First-principles data

r²SCAN+U predicts that BiVO(PO4) [P-1, No. 2] (600 K) has a frequency at 50% cumulative lattice thermal conductivity for 100 nm grains of 51 cm-1 and a frequency at 90% cumulative lattice thermal conductivity for 100 nm grains of 231 cm-1.

HSE06+SOC gives electrons in the conduction band of Cu2ZnSiTe2Se2 [Fmm2, No. 42] a thermoelectric power at 900 K and a carrier density of 1e+18 cm⁻³ of -473 μV/K, a thermoelectric power at 900 K and a carrier density of 1e+19 cm⁻³ of -303 μV/K and a thermoelectric power at 900 K and a carrier density of 1e+20 cm⁻³ of -142 μV/K.

r²SCAN+U gives CoIn2TeO8 [Cmmm, No. 65] (300 K) an a-axis lattice thermal conductivity of a single 100 nm grain of 8.1 W/(m K), a κL ∥ b (within one 100 nm grain) of 6.2 W/(m K) and an intragranular κ_lat along the c axis (grain size 100 nm) of 7.4 W/(m K).

r2SCAN gives Mg2TaN3 [C2/c, No. 15] (600 K) a v_median of heat carriers along the axis of largest κ of 3.2 km s⁻¹ and a κ-weighted median phonon lifetime for transport along the most conductive direction of 18 ps.